Q: What does HSE give for Cl substituting for O in Ba2LaRuO6 (R-3) (1 in 18) (remark: not the ground state; doubtful)?
A: The calculated largest energy gap near the Fermi level is 0.516 eV.

Q: What does HSE give for the (100) face of Ti2MoAl3 (No. 65) (6.1 Å film)?
A: The density of states N(E) averaged over approximately EF ± 0.2 eV is 0.454 states/eV per atom.

Q: What does GGA-PBEsol give for a neutral Ca monovacancy in CaMg2S3 (No. 71) (30-atom cell) (remark: doubtful)?
A: The net spin magnetic moment per cell is 0.333 Bohr magnetons and the maximum local spin moment is 0.033 Bohr magnetons.

Q: What does GGA-PBEsol give for Au4Al (No. 65)?
A: The density of states N(E) averaged over approximately EF ± 0.2 eV is 0.292 states/eV per atom.

Task: estimate the HSE result for a neutral Au vacancy in Mg3Pt2Au (P4/mmm) (54-atom cell, from the pure elements) (remark: doubtful: it includes the strain energy of another functional's geometry).
Answer: formation enthalpy 1.0 eV

Q: What does r²SCAN give for InCu3O2 (No. 64)?
A: The E_f is -0.5 eV/atom.

Task: estimate the PET-OMat-S (machine-learned potential) result for Ba2SnSiGe2 (Pc).
Answer: incompressibility 39 GPa

Q: What does r²SCAN give for a (11-20) thin film of Pt2Zn4AlSi (about 10 Å thick (on the ordered crystal's own axes), with Pd for the outermost Pt) (remark: doubtful)?
A: The density of states N(E) averaged over approximately EF ± 0.2 eV is 0.290 states/eV per atom.

Task: estimate the r²SCAN result for Te substituting for P in GaAlPAs (P3m1) (1 in 9).
Answer: lattice parameter a 3.964 Å, lattice constant c 6.500 Å, ⟨dNN⟩ (dopant site, 4-fold coordination) 2.696 Å and change in cell volume per atom 2.504 %

Q: What does PET-OMat-S (machine-learned potential) give for a neutral Zn-on-Mg antisite in ordered Mg0.25Cd0.25Zn0.5O (No. 111) (32-atom cell, from the pure elements)?
A: The formation enthalpy is 2.4 eV.

Task: estimate the TM result for the (0001) face of Fe2Co2Al (No. 166) (12.3 Å film).
Answer: density of states N(E) averaged over approximately EF ± 0.2 eV 0.631 states/eV per atom, degree of spin polarisation around EF -35.06 % and maximum local spin moment 2.884 Bohr magnetons

Task: estimate the HSE result for a neutral N interstitial in Cu3Ge (P63/mmc) (24-atom cell, Cu-rich) (remark: doubtful: it includes the strain energy of another functional's geometry).
Answer: formation enthalpy 3.2 eV

Task: estimate the TM result for In7RuSb8 (P-4m2) (far pair) (remark: doubtful).
Answer: net spin magnetic moment per cell 0.499 Bohr magnetons and maximum local spin moment 0.111 Bohr magnetons

Q: What does r2SCAN+D3(BJ) give for P substituting for Te (site 2 of 5) in TiPt4Se5Te5 (P3m1) (6.67% P) (remark: doubtful)?
A: The net spin magnetic moment per cell is 0.526 Bohr magnetons.

Task: estimate the HSE result for a neutral Pt monovacancy (site 1 of 4) in Sr3LaPt8 (No. 8) (36-atom cell).
Answer: density of states N(E) averaged over approximately EF ± 0.4 eV 0.482 states/eV per atom

Task: estimate the r²SCAN result for Zn-site vanadium in ZnTe (25% V).
Answer: lattice parameter a 6.162 Å, ⟨dNN⟩ (dopant site, 4-fold coordination) 2.695 Å and change in cell volume per atom 2.373 %